First-principles data

Q: What does BEEF-vdW give for a Te atom occupying a Cu lattice site in infinite-layer CaCuO2 (substituted fraction x = 1/8)?
A: The density of states within about 0.4 eV of the Fermi energy is 0.148 states/eV per atom.

Task: estimate the PBEsol result for a Ti atom occupying a Sc lattice site in ScInN2 in #26 (substituted fraction x = 1/8).
Answer: computed largest gap near EF 1.754 eV and computed ε(lowest unoccupied) − ε(highest occupied) 0.000 eV

Q: What does r2SCAN give for Nb substituting for Si in A15 Mo3Si in Pm-3n (1 in 8)?
A: The substitution energy E_sub is 2.18 eV.

Q: What does r2SCAN give for the (100) InAlSe2 surface in #15 (film 12.0 angstroms in thickness)?
A: The specific surface energy is 0.12 J/m².

Q: What does r2SCAN+rVV10 give for a Pb atom occupying a Sn lattice site (site 3 of 3) in Sn3Ge2Si7 in #156 (substituted fraction x = 1/9)?
A: The computed largest gap near EF is 0.288 eV and the computed ε(lowest unoccupied) − ε(highest occupied) is 0.288 eV.

Q: What does r2SCAN+SOC give for a neutral vacancy on the Hf sublattice (site 2 of 2) in Hf3TiN4 in #123 (32-atom host supercell, chemical potentials taken from the elemental phases)?
A: The energy of formation is 1.82 eV.

Task: estimate the HSE06 result for RaAgPoF in P4/nmm.
Answer: computed minimum direct band gap 1.305 eV

Task: estimate the vdW-DF2 result for the (10-10) In2GaAs2Sb surface in #164 (film 13.6 angstroms in thickness).
Answer: computed band-gap energy 0.00 eV

Q: What does PET-OMAD-S (machine-learned potential) give for Sn2Ge7Si3 in Cm?
A: The bulk modulus B0 is 63 GPa.

Q: What does r2SCAN give for a 2D slab of VPt4S3Se7 in #8 (1L)?
A: The computed band-gap energy is 0.53 eV.

Q: What does OFR2 give for a Nb atom occupying a Hf lattice site (site 1 of 2) in CaHf4S8 in #166 (substituted fraction x = 1/8)?
A: The density of states within about 0.4 eV of the Fermi energy is 0.314 states/eV per atom.

Q: What does rVV10 give for Au substituting for Pd in PdNb2S4Se2 in C2/m (1 in 5)?
A: The density of states within about 0.4 eV of the Fermi energy is 0.217 states/eV per atom.